Computed values

Compound; Case; Functional; Remark; Log10 of the rate constant of molecular desorption in s⁻¹ (150 °C); Log10 of the rate constant of molecular desorption in s⁻¹ (250 °C)
amorphous SiO2 with 4.1 OH per nm²; "tricarbonyl(cycloheptatriene)molybdenum adsorbed on a full inhibitor layer of trimethoxy(propyl)silane (bound by Si(nPr)(OMe)3 + H* → SiC5H13O2* + CH4O; 2.8 per nm²), 1.45 nm² cell"; transition-state theory on ωB97M-V//r2SCAN+rVV10; "not checked against measurements; one patch of a glass that a learned potential made; the slab has a lower form; with estimated vibrations"; 11.6; 12.8